Calculated properties

Within ωB97X-D3(BJ), the gas-phase protolysis Ir(MeCp)(cod) + N2H4 → Ir(NH2NH)(cod) + MeCpH (MeCpH: 1-methylcyclopentadiene, cod: 1,5-cyclooctadiene) is found to have a length of the first reactant's iridium–carbon bond undergoing reaction of 2.20 Å, a Mayer bond order (MBO) of the reactive Ir–C bond in the first reactant of 1.95, a Hirshfeld atomic charge on iridium in reactant 1 of 0.19 e, a d(H–N) of the reacting bond in the second reactant of 1.02 Å and a H-N Mayer BO (reacting bond, reactant 2) of 0.99. Within ωB97X-D3(BJ), the gas-phase protolysis Ir(CH2CHCHCH2)Cp + CH3OH → Ir(CH2CHCHCH2)(CH3O) + CpH is found to have a length of the first reactant's iridium–carbon bond undergoing reaction of 2.19 Å, a Mayer bond order (MBO) of the reactive Ir–C bond in the first reactant of 2.16, a Hirshfeld atomic charge on iridium in reactant 1 of 0.15 e, a d(H–O) of the reacting bond in the second reactant of 0.96 Å and a H-O Mayer BO (reacting bond, reactant 2) of 0.98.